ordered SnS₀.₂Te₀.₈ (R3m), (11-20)-plane biaxial strain: +2%; PBEsol; lattice strain perpendicular to the (11-20) planes: -1.165 %
hexagonal dipalladium silicide, (11-20)-plane biaxial strain: -3%; r2SCAN; lattice strain perpendicular to the (11-20) planes: 4.889 %
2H-MoTe2 (P63/mmc), -0.75% biaxial strain in the (11-20) plane; r2SCAN+rVV10; lattice strain perpendicular to the (11-20) planes: 0.272 %
SrIr₂In₉ (P6/mmm), (11-20)-plane biaxial strain: +1.2%; r2SCAN; lattice strain perpendicular to the (11-20) planes: -1.001 %
InGa₃BP₅ (R3m), (11-20)-plane biaxial strain: -1.5%; HSE06; lattice strain perpendicular to the (11-20) planes: 0.977 %
SiC (P3m1), -2% biaxial strain in the (11-20) plane; PBEsol; lattice strain perpendicular to the (11-20) planes: 0.763 %
Ni₂SnSb (P-6m2), (11-20)-plane biaxial strain: +1.5%; r2SCAN; lattice strain perpendicular to the (11-20) planes: -1.544 %
La3In2Ga (P-3m1), +0.8% biaxial strain in the (11-20) plane; r2SCAN; lattice strain perpendicular to the (11-20) planes: -0.493 %
MgCoNi₃O₈ (R-3m), (11-20)-plane biaxial strain: +3%; r2SCAN; lattice strain perpendicular to the (11-20) planes: -1.300 %
ordered Mg₀.₂₅Hg₀.₇₅Se₀.₇₅Te₀.₂₅ (P3m1), (11-20)-plane biaxial strain: +1.5%; r2SCAN; lattice strain perpendicular to the (11-20) planes: -1.604 %
ordered In₀.₅Al₀.₅As (P3m1), (11-20)-plane biaxial strain: -3%; HSE06; lattice strain perpendicular to the (11-20) planes: 2.362 %
CaZrSeO₆ (P312), (11-20)-plane biaxial strain: +0.8%; HSE06; lattice strain perpendicular to the (11-20) planes: -0.585 %
AuNi₂InSn₄ (P-3m1), (11-20)-plane biaxial strain: -1%; r2SCAN; lattice strain perpendicular to the (11-20) planes: 0.924 %
BaCd₂P₂ (P-3m1), (11-20)-plane biaxial strain: +1.5%; r2SCAN; lattice strain perpendicular to the (11-20) planes: -0.836 %
zinc telluride (P6₄22), (11-20)-plane biaxial strain: -1.2%; HSE06; lattice strain perpendicular to the (11-20) planes: 0.926 %
RhSn₄ (P3₁21), (11-20)-plane biaxial strain: -1%; r2SCAN; lattice strain perpendicular to the (11-20) planes: 0.871 %
K₂BaMnV₂O₈ (P-3m1), (11-20)-plane biaxial strain: -2%; r2SCAN; lattice strain perpendicular to the (11-20) planes: 1.442 %
lonsdaleite germanium, (11-20)-plane biaxial strain: +1.5%; r2SCAN; lattice strain perpendicular to the (11-20) planes: -0.531 %
alpha2-trititanium aluminide, (11-20)-plane biaxial strain: +0.5%; r2SCAN; lattice strain perpendicular to the (11-20) planes: -0.398 %